PBEsol run on BaHfNi4Al6 (space group P6/mmm, #191), under biaxial strain of -1.2% in the (0001) plane finished: strain normal to the (0001) plane = 0.779 %
PBE run on RuNi2AgAl4 (space group R-3m, #166), under biaxial strain of +2.4% in the (0001) plane finished: strain normal to the (0001) plane = -1.647 %